[PBEsol + Landauer transport] F at the Σ3 (111)[1-10] symmetric tilt grain boundary in bcc W, interstitial, 5.75 solute atoms per nm² (remark: the same calculation in r2SCAN missed its lab check on pure metals' clean boundaries; the solute changed the boundary's structure; may not be converged): specific resistance added to the clean boundary's = 0.25 fΩ m², specific resistance = 1.66 fΩ m², mean electron reflection probability = 60.7 %, Landauer conductance per area = 0.3653 ×10¹⁵ S/m²
[r2SCAN] amorphous Al2O3 between W(110) electrodes with 6.2 more O per nm², Al atom (bonded to 4 O at 1.83 to 1.92 Å and 1 W at 3.22 Å; 2.0 Å from the defect's centre; 2.8 Å into the amorphous Al2O3 from the electrode's outer plane) at an O vacancy (1.4 Å outside the electrode's outer plane) in a stack (remark: one small model of the interface; the stack has a lower, rebuilt form): Bader charge of Al (ground state) = 2.45 e, gain of electrons on the atom with a core hole (in the bands within about 1 eV of the Fermi level) = 0.08
[r2SCAN with half a core hole] amorphous phase of In-Ga-Zn-O with 2:3:1 cation stoichiometry, mean spectrum of 8 random O atoms, no defects, quench #4, broadening = 1 eV, energy calibrated to expt. ZnO peak (remark: not checked against measurements; a learned potential made the glass): peak cross-section of the O K-edge absorption (the only peak) = 1.02 Mb
[RPBE] a single Co adatom on Cu(100) with a quarter monolayer of Cl (remark: not checked against measurements; the added element's arrangement is assumed): hopping diffusion barrier in the easiest direction = 0.252 eV
[rev-vdW-DF2] rutile TiO2, clean (110) surface, ordered monolayer of the carboxylic acid C11H5F17O2 (R-COOH → RCOO* + H*, R = 1H,1H,2H,2H-perfluorodecyl, H* on a surface anion) (remark: not checked against measurements; sensitive to the slab's thickness; a small difference, which magnifies errors): reaction energy per added molecule (on going from 2.09 to 2.61 per nm², negative if favourable) = -2.3 eV
[r2SCAN] amorphous In-Ga-Zn oxide (In:Ga:Zn = 2:1:2), 10 non-hydroxyl O atoms (those within 4 Å of the defect) at interstitial H (charge +1; as a hydroxyl; nearest metals Zn at 2.3 Å, Ga at 2.5 Å, Zn at 2.5 Å, In at 2.7 Å and Ga at 2.9 Å) (remark: not checked against measurements; a learned potential made the glass; without the cell's charged background, about 0.2 eV higher per unit of positive charge): mean initial-state O 1s binding-energy shift (relative to the same atoms without the defect) = 0.02 eV
[HSE06 ΔSCF] Si3N4 on (001) silicon, N atom (bonded to 1 H at 1.03 Å and 3 Si at 1.79 to 2.00 Å; bonded to the added H; 0.2 Å into the amorphous Si3N4 from the interface) at interstitial H (charge +1; 0.4 Å into the Si from the interface) in a stack (remark: atoms' shifts narrowly missed their lab check; one small model of the interface): core-level N 1s binding-energy shift (relative to the mean line inside the amorphous Si3N4 without the defect) = 1.90 eV
[r2SCAN molecular dynamics] bare Ru(0001) surface, one impact of a neutral 25 eV F atom, perpendicular impact on a slab at 0 K, lateral offsets of 0.77 Å from an uppermost Ru and 1.30 Å from Ru lying 2.0 Å below the top, depth positive below the highest host atom (remark: one trajectory, not a mean): kinetic energy of the projectile (at 0.5 fs) = 27.14 eV, kinetic energy of the projectile (at 4.3 fs) = 28.44 eV, kinetic energy of the projectile (at 8 fs) = 28.28 eV, kinetic energy of the projectile (at 12.9 fs) = 9.46 eV, kinetic energy of the projectile (at 18.4 fs) = 16.90 eV, kinetic energy of the projectile (at 23.4 fs) = 14.79 eV
[LDA] uncharged 180° domain wall in an SnS-type monolayer of Sn2SeTe (Sn and Se above, Sn and Te below), started on a row with a lower metal, two walls per 10 cells (remark: not checked against measurements; the walls overlap; the wall may be at a saddle, and functionals differ widely): wall energy (negative if stripes are preferred) = 8.82 meV/Å, peak polar displacement between the walls as a share of the uniform layer's = 0.89
[LAK on r2SCAN geometries] amorphous gallium-zinc oxide (1:5 Ga:Zn), O atom (of those within 4 Å) whose 1s level changes most at an O vacancy (charge 0) (remark: such values missed their lab check; a learned potential made the glass; some sites include a lasting rearrangement of the glass): size of the quadrupole coupling C_Q of ¹⁷O (mean over 28 sites) = 3.22 MHz, size of the quadrupole coupling C_Q of ¹⁷O (lowest of 28 sites) = 1.61 MHz, size of the quadrupole coupling C_Q of ¹⁷O (highest of 28 sites) = 5.10 MHz, scatter (1σ) of the size of the quadrupole coupling C_Q of ¹⁷O (over 28 sites) = 0.89 MHz, size of the quadrupole coupling C_Q of ¹⁷O (mean over the 8 sites where it's bonded to 1 Ga and 2 Zn) = 3.95 MHz, size of the quadrupole coupling C_Q of ¹⁷O (mean over the 6 sites where it's bonded to 1 Ga and 3 Zn) = 2.88 MHz
[r2SCAN on HSE06 geometries] monoclinic gallia, Ca_Ga-Si_Ga pair, net charge +1, electron spin 1/2, host Ga sites with 4 bonds to O averaging 1.84 Å and 6 averaging 2.00 Å, symmetry close to C1: net spin on all the Ca atoms = 0.00 electrons, net spin on all the Ga atoms = -0.02 electrons, net spin on all the O atoms = 1.02 electrons, net spin on all the Si atoms = 0.00 electrons
[optB88-vdW//rev-vdW-DF2] SiH2I2* → SiHI2* + H* on Ni/Si-terminated NiSi(111) with 8.6 preadsorbed CO per nm², 1.16 nm² surface supercell (remark: not checked against measurements; the surface itself rearranges; it may split as it lands; the layer rearranges into a higher form than its reference, and a lower one may exist): reaction energy (each species adsorbed separately) = 0.40 eV
[rev-vdW-DF2] bilayer of GaSe-type Ga2SeTe (Se-Ga-Ga-Te from the bottom) on ZrSe2 midway between AbC AbbA and AbC BccB stacking, stacking notation starts at the bottom, capitals mark anions, common in-plane lattice imposed on the layers (remark: not checked against measurements; rough, as the gap is nearly or fully closed): electrostatic potential step (vacuum above minus below) = 399.4 mV
[r2SCAN on HSE06 geometries] wurtzite gallium(III) nitride (P6_3mc), Ag_i, charge +2, spin 1/2, about Cs symmetry, nucleus: Ga with 4 N at 1.90 to 1.95 Å, 1.9 Å from the atom with the most spin (remark: the isotropic part lacks core polarization; in a test radical the isotropic part was over 25% off the all-electron value): isotropic ⁶⁹Ga hyperfine coupling a = -79.6 MHz, axial ⁶⁹Ga hyperfine coupling b (A∥ = a + 2b) = -1.29 MHz
[r2SCAN ΔSCF] monoclinic HfO2(010) between W(110) electrodes with 5.6 more O per nm², W atom (bonded to 1 C at 2.03 Å, 1 O at 2.55 Å and 9 W at 2.65 to 3.19 Å; bonded to the added C; in the electrode's outer plane) at C on O's site (1.5 Å outside the electrode's outer plane) in a stack (remark: atoms' shifts narrowly missed their lab check; one small model of the interface): core-level W 4f binding-energy shift (relative to the same atom without the defect) = -0.23 eV
[optB88-vdW//rev-vdW-DF2] reaction Sc(Me-amd)Cp2* → ScCp2* + Me-amd* on Al/Sc-terminated Al3Sc(111) precovered with 6.9 H per nm², 2.03 nm² cell, Me-amd: N,N'-dimethylacetamidinate (remark: the same calculation in rev-vdW-DF2 missed its lab check on clean surfaces' barriers; the search may have missed a lower arrangement of the layer; only an estimate, as no saddle converged; further bonds break past the saddle): activation barrier from the adsorbed reactant = 1.10 eV
[r2SCAN] aluminum nitride (P6_3mc), (10-10) cleavage through a layer of interstitial Fe, wurtzite, 1.62 Fe atoms/nm² (1 per 4 primitive surface cells), charge-neutral supercell, cleaved across an interlayer spacing of 1.79 Å, both faces terminated by Al and N: rigid separation energy (rigidly separated, far apart) = 5.132 J/m²
[r2SCAN] Si0.5Ge0.5(100)-(2×1) with one H on each dimer atom, then H replaced by Cl at 6.5 per nm², recoil ejection of SiCl from the surface, 1.22 nm² cell, 0 K, initial velocity along the outward normal given to the whole SiCl unit, which is anchored by 3 Si-Ge bonds and whose Si sits 2.03 Å below the top atom (remark: Bader's method divides the host's own bonds unreliably): Bader charge of the kicked Si (before the kick) = 1.03 e, mean Bader charge of the Ge bonded to it (before the kick) = -0.06 e
[rev-vdW-DF2//r2SCAN+rVV10] Cl-covered Pd(100) at a coverage of 9.9 Cl atoms/nm², starting from the clean surface, reaction Cl(g) → Cl(surface), surface unit cell of 1.21 nm² (remark: r2SCAN+rVV10 missed its lab check; its electronic state is in doubt; r2SCAN+rVV10's magnetism here may be an artefact): mean reaction energy (from zero up to this coverage) = -2.81 eV
[r2SCAN+rVV10 on rescaled r2SCAN geometries] Os (P63/mmc), F migration by the interstitial mechanism (remark: not checked against measurements; reaching this path from the most stable site may cost more): migration barrier for diffusion along [001] (without zero-point energy) = 1.14 eV, migration barrier for diffusion along [001] (with zero-point energy from r2SCAN) = 1.08 eV
[optB88-vdW//rev-vdW-DF2] the reaction HCHO* → CH2* + O* on Al/Cu-terminated η2-CuAl(001) (axes b < c < a) (remark: the same calculation in rev-vdW-DF2 missed its lab check): activation barrier from the adsorbed reactant = 0.86 eV, energy of the transition state relative to the gas-phase reactant = -1.46 eV
[r2SCAN] cadmium telluride (F-43m), fully relaxed (111)[-1-12] shear deformation: strain energy (at 21% shear strain) = 61.1 meV/atom, strain energy (at 24.5% shear strain) = 84.8 meV/atom
[binary-encounter-Bethe (BEB) theory on G0W0 levels//ωB97X-D3(BJ)] gaseous LaH(NMe2)2, name: bis(dimethylamido)hydridolanthanum (remark: not checked against measurements): total electron-impact ionization cross section at 8 eV = 0.0543 Å², total electron-impact ionization cross section at 10 eV = 1.46 Å², total electron-impact ionization cross section at 12 eV = 3.25 Å², total electron-impact ionization cross section at 15 eV = 6.03 Å², total electron-impact ionization cross section at 20 eV = 11.4 Å², total electron-impact ionization cross section at 30 eV = 18.6 Å²
[harmonic transition-state theory on rev-vdW-DF2] the reaction MoO2F2* → MoO2F* + F* on Mo(110) precovered with 10.7 O per nm², 1.12 nm² cell (remark: this method missed its lab check on clean surfaces' barriers; the layer has a lower arrangement that the search missed; the layer rearranges into a higher form than its reference, and a lower one may exist): log10 of the reaction probability per collision from the gas (300 °C, if the layer doesn't block it) = 0.0
[DD-PBE0] oxygen interstitial (O_i) in amorphous In-Ga oxide with In:Ga = 1:2, per-site values, averaged (remark: a learned potential made the glass; not checked against measurements; it may sooner change its charge at most sites; a lower hop is often missed): lowest single-hop barrier (charge 0, the O-O bond passes to another pair of O) = 1.59 eV
[LDA] bilayer of H-MoSTe (S-Mo-Te from the bottom) on H-MoSTe (Te-Mo-S from the bottom) in AbA BaB stacking, stacking written from the bottom layer up, anion sites capitalized (remark: not checked against measurements): calculated band gap = 0.20 eV
[HSE06] Si_3≡Si• centre near the interface of SiO2 on Si0.75Ge0.25(001) strained to Si, 0.8 Å into the Si0.75Ge0.25 from interface 2, total charge +1, reaction: Si-H → H in one of that atom's back bonds (remark: one path at one site in one model; the products have a lower arrangement; this method missed its lab check): reverse barrier = 0.25 eV
[RPBE] diffusion of the interstitial F along the coincidence interface of tetragonal MoSi2(110) with β-Si3N4(0001), matched at 3:1 surface cells, rotated by 29.9°, Si3N4 strained by 3.1% and 2.8% (remark: the same calculation in r2SCAN missed its lab check; an idealized interface; some host atoms leave their sites in the lowest form): segregation energy from the same defect in bulk MoSi2 (negative if bound) = -4.73 eV
[HSE06-D3(BJ)//r2SCAN+rVV10] clean MgO(100), etch step *Mg + *OH + HCl(g) → *Mg-Cl + H2O(g) (HCl turning OH into H2O; once the site has reacted with 1 HCl), 1.41 nm² supercell (remark: not checked against measurements; includes a rearrangement after desorption; the product is barely a minimum): desorption energy of the gaseous product = 0.17 eV
[rev-vdW-DF2 on r2SCAN+rVV10 geometries] porous low-k organosilicate glass (SiCOH) with two methyl groups per three Si atoms (simulated as Si27C18O45H54), reaction Si-O + H2S → Si-SH + H-O of one molecule with one Si-O bond, r(Si–O) = 1.63 Å, θ(Si–O–Si) = 151°, one bond selected for low E_product, attacked Si CN = 3 (O) + 1 (C), leaving O CN = 2 (Si) (remark: not checked against measurements; the glass is a bond-switching model): energy of the molecule beside the bond before it reacts (relative to the free gas and the empty glass) = -0.40 eV
[RPBE] isolated Ir adatom on Ir(111) carrying one C atom per four surface atoms (remark: the same calculation in r2SCAN+rVV10 missed its lab check on metal adatoms; the added element's arrangement is assumed): adsorption energy from the free atom (negative if bound) = -6.812 eV
[HSE06 on r2SCAN geometries] amorphous indium-zinc oxide (1:5 In:Zn), O atom (bonded to 1 In and 3 Zn; to 1 In and 4 Zn without the defect; 3.25 Å from the defect) at an O vacancy holding one H (charge -1; as H on metal; the missing O was bonded to 1 In and 3 Zn; nearest metals Zn at 1.9 Å, Zn at 2.0 Å, Zn at 2.1 Å, In at 2.6 Å and Zn at 3.1 Å) (remark: such values missed their lab check; a learned potential made the glass; metals trap two of the electrons, and in HSE06 such forms are almost never as stable as charge +1): quadrupole coupling C_Q of ¹⁷O = -2.25 MHz